DFT results

Compound	Space group	Method	Remark	E_mix (ref. ScInN2 and AlInN2, both P2/m) [meV/atom]
ScAl2In3N6	P2/m	B3LYP	doubtful: it includes the strain energy of another functional's geometry	47.74